| crystal | symmetry | functional | result |
|---|---|---|---|
| CeBiBr6 | C2/m | r²SCAN+rVV10 shifted to the HSE06 gap | refractive index at 589 nm (along b) 1.89; refractive index at 589 nm (at 47° from a) 1.96; refractive index at 589 nm (at 29° from c) 1.96 |
| monoclinic Ca2CoTaO6 | P21/m | r²SCAN+U shifted to the HSE06 gap | refractive index at 589 nm (at 35° from a) 2.19; refractive index at 589 nm (at 35° from c) 2.21; refractive index at 589 nm (along b) 2.46 |
| triclinic C18H13BF2N2O3 | P-1 | r²SCAN+rVV10 shifted to the HSE06 gap | refractive index at 589 nm (at 30° from b) 1.67; refractive index at 589 nm (at 36° from c) 3.66; refractive index at 589 nm (at 49° from a) 5.05 |
| triclinic In2CrF6 | P-1 | r²SCAN+U shifted to the HSE06 gap | refractive index at 589 nm (at 33° from b) 1.70; refractive index at 589 nm (at 57° from a) 1.74; refractive index at 589 nm (at 32° from c) 1.94 |
| monoclinic CdP4 | P21/c | r²SCAN shifted to the HSE06 gap | refractive index at 589 nm (at 39° from a) 3.63; refractive index at 589 nm (along b) 3.84; refractive index at 589 nm (at 29° from c) 3.91 |
| trigonal Th2N2Se | P-3m1 | r²SCAN shifted to the HSE06 gap | refractive index at 589 nm (across c) 2.78; refractive index at 589 nm (along c) 2.81 |
| rhombohedral Ba2AgO2Br | R-3m | r²SCAN+rVV10 shifted to the HSE06 gap | refractive index at 589 nm (across c) 1.96; refractive index at 589 nm (along c) 1.93 |
| rhombohedral Sr4N2HBr | R-3m | r²SCAN shifted to the HSE06 gap | refractive index at 589 nm (across c) 2.27; refractive index at 589 nm (along c) 2.33 |